Simulation summary

With r2SCAN+U, we obtain for Y$_2$UPuO$_8$ (Pmmm, No. 47) a magnetization M of 0.33 μ_B/atom.
With r2SCAN, we obtain for La$_6$Ag$_3$N (P2$_1$/c, No. 14) a magnetization M of 0.16 μ_B/atom.
With r2SCAN+rVV10, we obtain for NaUCl$_6$ (C2/m, No. 12) a magnetization M of 0.12 μ_B/atom.
With r2SCAN+U, we obtain for RaCo$_2$(PO$_4$)$_2$ (R$\bar{3}$, No. 148) a magnetization M of 0.46 μ_B/atom.
Calculations on HfVInC (P$\bar{6}$m2, No. 187) with r2SCAN yield a magnetization M of 0.00 μ_B/atom.
Calculations on K$_2$CdFeO$_4$ (I$\bar{4}$, No. 82) with r2SCAN+U yield a magnetization M of 0.00 μ_B/atom.
Calculations on CsZnF$_4$ (C2/c, No. 15) with r2SCAN yield a magnetization M of 0.00 μ_B/atom.
Calculations on HgFeBrF$_4$ (C2/m, No. 12) with r2SCAN+U+rVV10 yield a magnetization M of 0.00 μ_B/atom.
With r2SCAN, we obtain for Ba$_4$PaRu$_3$O$_{12}$ (Cm, No. 8) a magnetization M of 0.00 μ_B/atom.
With r2SCAN+U, we obtain for Rb$_2$CdPu$_3$O$_{12}$ (P$\bar{1}$, No. 2) a magnetization M of 0.11 μ_B/atom.
Calculations on CrRh$_4$Zn$_3$ (Pmmm, No. 47) with r2SCAN yield a magnetization M of 0.00 μ_B/atom.
With r2SCAN, we obtain for VFeCo$_2$ (P4/mmm, No. 123) a magnetization M of 0.71 μ_B/atom.